Formula  Case  Functional  Remark  Result
polar orthorhombic Pca2₁ Hf0.5Zr0.5O2 with Y on an Hf site paired with a vacant O site at the 180° domain wall on (100)  with the tetragonal pattern kept and the polar layers in register, cations ordered in planes that alternate along c, charge +1, defect at (0, 0, 0) and (0.25, -0.25, 0.25) of the non-polar parent's cell, 3-fold O site, one defect per 51 Å² of wall  HSE06 on r2SCAN+rVV10 geometries  not checked against measurements; the defect changes its form as the wall passes; a layer can be half reversed, so the wall's places are only nominal; the wall slides freely from some places; the fixed cell favours places midway through a step; the wall is held partway through a step, so it depends on the defects' spacing; uncorrected for its images' field, which can attract the wall  binding energy to the wall (positive if they attract) 0.520 eV
the gas-phase dissociative ionization e⁻ + HfCl(OH) → HfCl⁺ + OH + 2 e⁻  -  B2GP-PLYP-D3(BJ)//ωB97X-D3(BJ)  not checked against measurements; the spin-orbit correction may lower a closed shell slightly too much  thermochemical threshold energy at 0 K 12.81 eV
gas-phase ion-pair formation e⁻ + TMDSO → (CH3)2SiHOSi(CH3)2⁺ + H⁻ + e⁻  parent molecule: 1,1,3,3-tetramethyldisiloxane  ωB97M-V//ωB97X-D3(BJ)  not checked against measurements  thermochemical threshold energy at 0 K 8.99 eV
alpha-quartz SiO2  complex of O-site N and an interstitial Na atom, charge +1, C1 symmetry, local vibrational mode: the 2nd highest of 2, an asymmetric Si-N-Si stretch, in a phonon gap  RPBE at r2SCAN's lattice  its lab check passed, but had no case like this  harmonic wavenumber 962 cm-1